{"formula": "Cu2AlGaSSe3", "sg": "P1", "xc": "r2SCAN", "crystallographic density Dx [g cm⁻³]": 4.906, "nearest-neighbor distance averaged over all atoms [Å]": 2.328, "a-axis lattice constant [Å]": 5.523, "unit cell dimension b [Å]": 5.533, "length of lattice vector c [Å]": 6.696, "mean bond length between the Cu site and its 4 nearest neighbours [Å]": 2.388}
{"formula": "NbCo2", "sg": "I41/amd", "xc": "r2SCAN", "near-Fermi-level density of states (DOS, window half-width ≈ 0.4 eV) [states/eV per atom]": 0.685}
{"formula": "Ba3As2P", "sg": "P-62m", "xc": "AM05", "directionally averaged hole effective mass (harmonic mean) [m_0]": 0.626}
{"formula": "chalcopyrite ZnSiP2", "sg": "I-42d", "case": "under biaxial strain of +0.8% in the (001) plane", "xc": "r2SCAN50", "calculated smallest valence-to-conduction band gap at the same k-point [eV]": 4.003, "experiment": "unstrained ZnSiP2 (I-42d): smallest direct gap = 3.03 eV (80 K, thermoreflection)"}
{"formula": "MgHg3STe3", "sg": "Pmm2", "xc": "r2SCAN", "lowest photon energy hν with α ≥ 10 μm⁻¹ [eV]": 1.770, "optical reflectivity at a wavelength of 589 nm [%]": 35.21, "RI at 589 nm": 3.615, "absorption index k at 589 nm": 1.010, "RI at 193 nm": 1.795, "absorption index k at 193 nm": 1.987}
{"formula": "Ga2TeSe4", "sg": "C2/m", "xc": "DD-RSH-CAM", "calculated smallest valence-to-conduction band gap at the same k-point [eV]": 2.169}
{"formula": "CCl3F3Ge", "sg": "C2/m", "xc": "HSE06+D3", "volume per atom [Å³/atom]": 22.9}
{"formula": "Ca6AlSnO2", "sg": "Fm-3m", "xc": "SOGGA", "near-Fermi-level density of states (DOS, window half-width ≈ 0.2 eV) [states/eV per atom]": 0.621}
{"formula": "Sr2MgTe3", "sg": "P-3m1", "xc": "WC", "volume per atom [Å³/atom]": 32.7}
{"formula": "Ta2VN3", "sg": "P-6", "xc": "PET-OMat-S (machine-learned potential)", "min. optical phonon freq. at Γ (imag. as negative) [cm⁻¹]": 149.6}
{"formula": "NiAgGa4", "sg": "P4/mmm", "xc": "PET-OMat-S (machine-learned potential)", "volume per atom [Å³/atom]": 17.7}
{"formula": "Cd6S2SeTe3", "sg": "P3m1", "case": "under biaxial strain of -1.6% in the (10-10) plane", "xc": "PBEsol", "strain energy per atom [meV/atom]": 3.432, "avg. in-plane stress (+ = tension) [GPa]": -1.101}
{"formula": "MnAlSn", "sg": "P4/nmm", "xc": "r2SCAN", "calculated energy band gap [eV]": 0.00}
{"formula": "PbGe8C", "sg": "R3m", "xc": "GFN1-xTB (tight binding)", "remark": "doubtful: the k-mesh, or the interpolation on it, may be too coarse", "near-Fermi-level density of states (DOS, window half-width ≈ 0.2 eV) [states/eV per atom]": 0.195}
{"formula": "ZnCrO2", "sg": "Cmmm", "xc": "HSE06", "remark": "doubtful: the result may have an error that comes from the set-up or the analysis", "highest spin moment of any atom [Bohr magnetons]": 3.254}
{"formula": "Cd7BeS6Se2", "sg": "P3m1", "case": "under biaxial strain of +2% in the (11-20) plane, other dimensions fixed", "xc": "r2SCAN", "me* [m_0]": 0.16}
{"formula": "Hf2MnFeIr2Al2", "sg": "P-4m2", "xc": "HSE06", "remark": "doubtful: the run may have ended in a false, metastable or unconverged electronic or spin state", "near-Fermi-level density of states (DOS, window half-width ≈ 0.2 eV) [states/eV per atom]": 0.290, "spin polarization around the Fermi energy [%]": -99.96, "highest spin moment of any atom [Bohr magnetons]": 1.490}
{"formula": "La3NdTe4Cl4", "sg": "P-1", "xc": "PET-OMat-S (machine-learned potential)", "formation enthalpy [eV/atom]": -2.03}
{"formula": "Sc4CoAu2Ga", "sg": "R-3m", "xc": "PBEsol+DMFT", "largest paramagnetic-state d-shell local moment at long times [Bohr magnetons]": 0.288, "maximum instantaneous local moment of a d shell [Bohr magnetons]": 1.472, "mass enhancement m*/m": 1.119}
{"formula": "BaAgIn6", "sg": "P4/mmm", "xc": "PBEsol", "formation enthalpy [eV/atom]": -0.27}
{"formula": "CdCr2VO6", "sg": "R3", "case": "R3 order with 100% unlike pairs", "xc": "HSE06", "magnetic moment per atom [μ_B/atom]": 0.70}
{"formula": "W5Co", "sg": "Cmmm", "case": "-0.75% [100] uniaxial strain", "xc": "PET-OMat-S (machine-learned potential)", "volume per atom [Å³/atom]": 15.3}
{"formula": "Ag2Cu5", "sg": "R-3m", "xc": "PBEsol", "polycrystalline transverse sound velocity [km s⁻¹]": 2.144, "Debye temperature from elastic constants [K]": 305.4}
{"formula": "Ag2Zn2AlGaSe6", "sg": "P1", "xc": "optB88-vdW", "remark": "doubtful: it includes the strain energy of another functional's geometry", "formation enthalpy [eV/atom]": -0.57}